DFT results

DFT (PBEsol) predicts that WTiSiGe in Pmm2 has a formation energy of -0.29 eV atom⁻¹.